DFT results

Q: What does PET-OMAD-S (machine-learned potential) give for GaAl4PAs4 (space group Cm, #8)?
A: The G_H is 36.97 GPa, the Hill Young's modulus E_H is 94.14 GPa, the Poisson's ratio (Voigt–Reuss–Hill average) is 0.273, the H_V (empirical estimate) is 5.583 GPa, the longitudinal wave velocity of the polycrystalline aggregate is 5.598 km s⁻¹ and the transverse wave speed c_T in a polycrystalline solid is 3.128 km s⁻¹.